Task: estimate the DFT-r2SCAN result for Y2Pd2Ge3 (Cmcm).
Answer: minimum Ge–Ge interatomic distance 2.46 Å, Pd–Ge nearest-neighbor distance 2.53 Å and Y–Ge nearest-neighbor distance 2.99 Å

Task: estimate the r2SCAN+rVV10 result for Rb2MgZnCl6 (R-3m).
Answer: hole eff. mass (ab plane) 2.2 m_e and effective mass of holes in the c direction 4.8 m_e

Task: estimate the r2SCAN+U result for CoInGa2O6 (C2/c).
Answer: paramagnetic Curie temperature θ_p -20 K

Task: estimate the r2SCAN+rVV10 result for Tl2Pa2Se5 (Cmce).
Answer: volume 27.9 A^3/atom

Task: estimate the DFT-r2SCAN result for SrN (C2/m).
Answer: maximum integrated spin magnetization within an atomic sphere 0.25 Bohr magnetons

Q: What does r2SCAN+U give for BaHoFe2O5 (Pmma) (remark: 4f levels left out; 4f moments left out)?
A: The dE_g/dP is -19.1 meV/GPa, the computed band gap volume deformation potential is 2.65 eV, the computed volume deformation potential of the minimum direct band gap is 2.75 eV, the volume scaling exponent of the magnetic moment is 0.17 and the hydrostatic bulk modulus is 139 GPa.

Q: What does r2SCAN shifted to the HSE06 gap give for NaAgRuF6 (P-31c)?
A: The computed E_onset − E_g is 0.11 eV, the threshold energy for direct absorption of 10 per micrometer is 2.32 eV, the direct optical absorption coefficient α at λ = 589 nm is 0.00 per μm and the limiting efficiency of a 0.5-micrometre-thick solar cell based on the direct absorption spectrum is 11.4 %.

Q: What does DFT-r2SCAN give for La5Pb3P (P63/mcm)?
A: The bulk resistivity times mean free path along the axis where the product is largest is 328 ×10⁻¹⁶ Ω m².